aqueous [Cu(CN)2(H2O)]⁻ (T-shaped, singlet, ligand bound by 2 C; ligand, in any protonation state: cyanide) was studied in ωB97M-V/SMD//B3LYP-D4 with no outer waters, where its partial charge on Cu from IAO population analysis equals 0.60 e, its average IAO charge per CN ligand equals -0.81 e, its intrinsic atomic orbital (IAO) charge of the aqua ligand equals 0.03 e and its IAO charge on the most positive H equals 0.419 e.
Within ωB97M-V/SMD//B3LYP-D4 with no outer waters, aqueous-phase [Cu(C2H2N3)(C2H3N3)(H2O)3]+ (square pyramidal, doublet, ligand bound by 2 ring N, protonated at ring N; ligand, in any protonation state: 1,2,4-triazole) is found to have a partial charge on Cu from IAO population analysis of 1.39 e, a q_IAO(C2H2N3 ligand) of -0.71 e, a q_IAO(C2H3N3 ligand) of 0.15 e, an average IAO charge per water ligand of 0.05 e, an IAO charge on the most positive H of 0.440 e and an unpaired spin population on the Cu atom of 0.72.